Simulation summary

[DFT (r2SCAN)] InGaTiO5 (Pnma): calculated band gap = 3.1 eV
[DFT (r2SCAN)] Ag3InHfO5 (P31m): calculated band gap = 1.0 eV